orthorhombic Co8Fe5RuNi2 (No. 42)
functional: HSE12s
calculated energy gap: 0.00 eV

Mg2MnI6, neutral Mg-site vacancy in a sheet, 36-atom supercell
functional: optPBE-vdW
calculated largest energy gap near the Fermi level: 1.161 eV
calculated ε(lowest unoccupied) − ε(highest occupied): 0.000 eV

tetragonal CeNiSb2 (No. 129), neutral Ni-site vacancy, 32-atom supercell
functional: hybrid DFT (HSE06)
D(E) averaged from about 0.4 eV below to about 0.4 eV above EF: 0.684 states/eV per atom

LiLa2FeO6 (R-3), Ge substituting for Fe, 1 in 4
functional: hybrid DFT (HSE06)
remark: not the ground state
calculated largest energy gap near the Fermi level: 2.513 eV
calculated ε(lowest unoccupied) − ε(highest occupied): 0.000 eV
net spin magnetic moment per cell: 10 μB
maximum site-projected spin moment: 2.681 μB

cubic Cu7Sn (No. 225)
functional: DFT (LDA)
remark: doubtful
D(E) averaged from about 0.4 eV below to about 0.4 eV above EF: 0.299 states/eV per atom

tetragonal MoRh3Al2 (No. 123), Ni substitutional on Rh (13-fold site), 1 out of 12
functional: r2SCAN+rVV10
substitution energy: 0.86 eV

rhombohedral CoNi2Sn4 (No. 166), Fe substitutional on Ni, 1 out of 8
functional: hybrid DFT (HSE06)
remark: doubtful
net spin magnetic moment per cell: 9.221 μB

Ca3MgO4 (Cmmm)
functional: DFT-PBEsol
E_form: -2.93 eV atom⁻¹

monoclinic La3LuO6 (No. 6), N substitutional on O (site 1 of 6), 1 out of 18
functional: r2SCAN+D4
remark: doubtful
calculated largest energy gap near the Fermi level: 2.191 eV

BiSb3Se4Te2 (Cm)
functional: PET-MAD-S 1.6+D3(BJ) (machine-learned potential)
E_form: -0.25 eV atom⁻¹

α-RuP4 (P21/c)
functional: hybrid DFT (HSE06)
calculated largest energy gap near the Fermi level: 1.513 eV
calculated ε(lowest unoccupied) − ε(highest occupied): 1.513 eV
measured: band gap 0.38 eV (r, CdP4 type, powder, 300 to 500 K, thermal gap, twice the resistivity activation energy, resistivity vs temperature)

zinc blende CdS (No. 216), Re substitutional on Cd, 1 out of 16
functional: DFT-PBEsol
calculated largest energy gap near the Fermi level: 1.261 eV
calculated ε(lowest unoccupied) − ε(highest occupied): 0.000 eV
measured: undoped CdS (zincblende, F-43m): band gap 2.53 eV (0 K, direct)